Q: What does PBEsol give for a (001) film of PaC2 (about 9 Å thick)?
A: The lattice constant a is 3.573 Å, the mean distance to the nearest neighbour is 1.676 Å and the height between the outermost atoms is 7.369 Å.

Task: estimate the PBEsol result for Bi substituting for Te in cinnabar HgTe [P3121] (1 in 12).
Answer: lattice constant a 4.513 Å, lattice constant c 10.19 Å, mean distance from the doped site to its 4 nearest neighbours 2.916 Å and change in volume per atom -0.177 %